Crystal  Case  Method  Remark  Result
an O vacancy with added S near the interface of amorphous SiO2 on amorphous InGaZnO4 (model 2)  1.7 Å into the amorphous SiO2 from interface 1  hybrid DFT (HSE06)  one site in one model; this method missed its lab check  isotropic S-33 hyperfine coupling of the atom with the most spin (charge state +1) 25.1 MHz
near-interfacial V_O defect with one S atom added, a-Al₂O₃ on a-In₃GaZn₂O₈  at a depth of 0.4 Å in amorphous Al₂O₃ from interface 1  hybrid DFT (HSE06)  one site in one model; this method missed its lab check  isotropic S-33 hyperfine coupling of the atom with the most spin (charge state +1) 19.0 MHz
near-interfacial V_O defect with one S atom added, a-Al₂O₃ on a-InGaZnO₄  at a depth of 5.1 Å in amorphous Al₂O₃ from interface 1  hybrid DFT (HSE06)  one site in one model; this method missed its lab check  isotropic S-33 hyperfine coupling of the atom with the most spin (charge state +3) 33.0 MHz
an O vacancy with added S near the interface of amorphous HfO2 on amorphous InGa3Zn2O8  0.2 Å into the amorphous HfO2 from interface 1  hybrid DFT (HSE06)  one site in one model; this method missed its lab check  isotropic S-33 hyperfine coupling of the atom with the most spin (charge state +1) 22.8 MHz
near-interfacial V_O defect with one S atom added, a-Al₂O₃ on a-InGaZn₄O₇  at a depth of 0.1 Å in amorphous Al₂O₃ from interface 1  hybrid DFT (HSE06)  one site in one model; this method missed its lab check  isotropic S-33 hyperfine coupling of the atom with the most spin (charge state +1) 30.7 MHz